DFT results

At the PBEsol level, TlAgTe in Pnma, orthorhombic shows a low-frequency dielectric constant of 43.3.